Computed values

Within r2SCAN+U, MnV4O5 (Cmcm) is found to have a net moment of 0.00 μB/atom.
Within DFT-r2SCAN, a (111) slab of LiCuFe3Se4 (P-43m) (remark: may be polar) is found to have a surface energy of 0.36 J/m2.
MnP-type iron monoarsenide was studied in r2SCAN+rVV10, where its energy of formation equals -0.13 eV/atom. In experiments on it, the formation enthalpy is -43.51 kJ/mol (westerveldite, 298.15 K).
Within DFT-r2SCAN, CuMoO3 (P-1) is found to have an energy of formation of -1.61 eV/atom.
Within r2SCAN+U, TaMoO4 (I41md) (remark: not an altermagnet) is found to have a spin polarisation of a current along its best direction of 0.00 %, a largest altermagnetic splitting of 0.00 eV and a mean altermagnetic splitting of 0.000 eV.
YMn2Fe3 (P6mm) was studied in DFT-r2SCAN, where its largest atomic moment equals 3.34 μB, its magnetisation equals 0.00 T, its size of the spin polarisation at Fermi level equals 0.00 % and its lead of parallel spins over the best other order equals -19 meV per magnetic atom.
Tb3Cr3Te4 (Pm) was studied in DFT-r2SCAN, where its density equals 6.54 g/cm³, its energy above competing phases equals 573 meV/atom and its states at Fermi level equals 0.60 per eV per atom.
The (10-10) surface of Fe2TaAl (P3m1) was studied in DFT-r2SCAN, where its surface energy equals 2.55 J/m2.